Task: estimate the MACE-MPA-0 (machine-learned potential) result for YGdCuO4 [Cmcm].
Answer: bulk modulus 151 GPa

Q: What does PET-OMAD-S (machine-learned potential) give for VGe2Sb [#160]?
A: The bulk modulus is 79 GPa.

Q: What does PET-MAD-S 1.6 (machine-learned potential) give for Li2In3Sn2Pb [#47]?
A: The bulk modulus is 41 GPa.

Task: estimate the MACE-MPA-0 (machine-learned potential) result for YIn4N5 [#12].
Answer: bulk modulus 153 GPa

Task: estimate the PET-OMAD-S (machine-learned potential) result for Y3Sc2AlN6 [P3m1].
Answer: bulk modulus 184 GPa

Task: estimate the MACE-MPA-0 (machine-learned potential) result for Nb2TaCN2 [#156].
Answer: bulk modulus 339 GPa

Q: What does PET-OMAD-S (machine-learned potential) give for KCdCl3 (potassium cadmium trichloride) [#221]?
A: The bulk modulus is 34 GPa.

Task: estimate the MACE-MPA-0+D3(BJ) (machine-learned potential) result for SnSiO4 [P-3m1].
Answer: bulk modulus 92 GPa